First-principles data

At the PBEsol level, a barium-for-actinium substitution (Ba_Ac) (8-fold site) in HgAc₄LiGe₂ (space group R3̄m) (dopant: Ba, 6.25%) shows a DOS near EF (about ±0.4 eV) of 0.818 states/eV per atom.

At the MACE-MPA-0+D3(BJ) (machine-learned potential) level, a nanosheet of rhombohedral bismuth iodide (space group R3̄) (3L) shows an energy of cleavage of 0.21 J m⁻².

At the PBEsol level, a neutral nitrogen-site vacancy (V_N) (site 2 of 4) in AlSc₂N₃ (space group C2/m) (24-atom supercell, referenced to the pure elements) shows a formation energy E_f of 3.16 eV.

At the SevenNet-l3i5 (machine-learned potential) level, Al₄GeO₈ (space group C2/m) (remark: without LO-TO splitting) shows a top zone-centre optical mode of 859 cm⁻¹.

According to LDA, ordered Cs₀.₂₅K₀.₇₅Cl (space group Im3̄m) has a crystallographic density Dx of 3.097 g cm⁻³, a mean nearest-neighbor separation of 3.244 angstrom, a unit cell dimension a of 7.491 angstrom, a mean separation ⟨d⟩ between cesium and its 8 closest neighbors of 3.244 angstrom and a mean separation ⟨d⟩ between potassium and its 8 closest neighbors of 3.244 angstrom.

According to PBE+D3(BJ), a lead-for-aluminum substitution (Pb_Al) in LiAlS₂ (lithium aluminum disulfide) (space group P3m1) (1 out of 9) (remark: doubtful: it includes the strain energy of another functional's geometry) has a substitutional energy of 2.19 eV.

At the r2SCAN level, SnCu₃(0001) (space group P6₃/mmc) (slab thickness = 6.4 Å) shows a surface energy γ of 1.08 J m⁻².

At the PBE level, Ni₆Fe(100) (space group C2/m) (slab thickness = 12.4 Å) shows a mean nearest-neighbor separation of 2.453 angstrom, a distance between the top and bottom atomic planes of the slab of 11.56 angstrom and a minimum distance between any two atoms of 2.381 angstrom.

According to PW91, a sulfur-for-chlorine substitution (S_Cl) in β-cesium chloride (1 out of 16) has a total magnetic moment per cell of 1 μB and a maximum local spin moment of 0.492 μB.

According to PBEsol, MnFe3 (space group R-3m) has a volume per atom of 10.7 Å³ per atom.

At the MACE-MPA-0 (machine-learned potential) level, alpha-bismuth(III) oxide(010) (slab thickness = 16.2 Å) shows a surface energy γ of 0.31 J m⁻².

At the r2SCAN level, ordered Sn₀.₅Ge₀.₅Te(010) (space group Cm) (slab thickness = 12.9 Å) shows a CBM depth below vacuum of 4.03 eV.

At the PBEsol level, α-bismuth(0001) (slab thickness = 7.7 Å) (remark: doubtful: it includes the strain energy of another functional's geometry) shows a surface energy γ of 0.27 J m⁻². Measurements on Bi (phase not stated) find a mean surface energy of 0.5 J/m² (513 K).

According to PBE, a manganese-for-zinc substitution (Mn_Zn) in ZnCd₂Te₃ (space group I4̄m2) (1 out of 5) has a maximum local spin moment of 4.733 μB.

At the r2SCAN level, the (100) surface of orthorhombic OsB2 (space group Pmmn) (5.8 Å film) shows a workfunction of 5.13 eV.

At the PBEsol level, a boron-for-carbon substitution (B_C) in NbTiC₂ (space group R3̄m) (dopant: B, 7.14%) shows a DOS near EF (about ±0.4 eV) of 0.307 states/eV per atom.

According to PBEsol, FeMnLa₂Si₂ (space group P4̄m2) has a magnetization M of 0.33 Bohr magnetons per atom.

According to PBE, a neutral Te vacancy in wurtzite MgTe (space group P63mc) (36-atom cell) has a calculated maximum bandgap in the neighbourhood of the Fermi energy of 1.509 eV and a calculated gap between the highest occupied and lowest unoccupied levels of 1.509 eV. Experiment gives undoped MgTe (β, wurtzite, P63mc) a band gap of 3.49 eV (direct).

According to PBE, the (100) facet of CrTaO₄ (chromium tantalate) (space group Cmmm) (slab thickness = 13.0 Å) has a surface energy γ of 1.42 J m⁻².

At the r2SCANh level, ScPb2TaO6 (space group Amm2) shows a calculated maximum bandgap in the neighbourhood of the Fermi energy of 3.908 eV and a calculated gap between the highest occupied and lowest unoccupied levels of 3.908 eV.

According to HSE06@PBE, the (001) facet of ZnSnO₃ (zinc metastannate) (space group C2/m) (slab thickness = 11.8 Å) has a calculated bandgap of 3.24 eV. As measured, ZnSnO3 (phase not stated) has a band gap of 3.5 eV (1e+20 carriers per cm³).

According to PET-MAD-S 1.6 (machine-learned potential), the (010) surface of InGaAlAs3 (space group Imm2) (6.2 Å film) has a surface energy γ of 0.73 J m⁻².

At the PBEsol level, the (110) surface of rutile MgF2 (space group P42/mnm) (16.4 Å film) shows a mean nearest-neighbor separation of 1.965 angstrom, a distance between the top and bottom atomic planes of the slab of 15.74 angstrom and a minimum distance between any two atoms of 1.903 angstrom.

At the SevenNet-0+D3(BJ) (machine-learned potential) level, a neutral Sn-on-Hf antisite in HfSnO4 (space group Cmmm) (under -0.75% of biaxial strain in the (001) plane ({001} on the underlying tetragonal axes), 24-atom cell, from the pure elements) shows a formation energy E_f of 5.58 eV.

At the WC level, a phosphorus-for-arsenic substitution (P_As) in CdPt₅As (space group P4/mmm) (1 out of 4) (remark: doubtful) shows a DOS near EF (about ±0.4 eV) of 0.430 states/eV per atom.

According to r2SCAN, an aluminum-for-platinum substitution (Al_Pt) in vacancy-ordered double perovskite cesium hexaiodoplatinate (1 out of 4) has a substitutional energy of -1.33 eV.

According to r2SCAN, NiPdGeSi(010) (space group P2₁/m) (slab thickness = 5.1 Å) (remark: doubtful: it includes the strain energy of another functional's geometry) has a surface energy γ of 1.43 J m⁻².

According to PBE, a lead-for-gallium substitution (Pb_Ga) (site 2 of 3) in ordered In₀.₅Ga₁.₅O₃ (space group Cm) (dopant: Pb, 11.1%) (remark: doubtful) has a total magnetic moment per cell of 0.416 μB and a maximum local spin moment of 0.088 μB.

At the MACE-MPA-0 (machine-learned potential) level, ordered Hg₀.₈Zn₀.₂S (space group R3m) shows a bulk elastic modulus of 51 GPa.

At the PET-OMAD-S (machine-learned potential) level, ordered PtGe₀.₅Si₀.₅ (space group Pmn2₁) shows a bulk elastic modulus of 175 GPa.

According to PBEsol, the (100) facet of Li₂GeO₃ (lithium metagermanate) (space group Cmc2₁) (slab thickness = 14.4 Å) has a surface energy γ of 0.60 J m⁻².

According to PW91, FeLiN(112̄0) (space group P6₃mc) (slab thickness = 7.3 Å) (remark: doubtful) has a workfunction of 3.18 eV.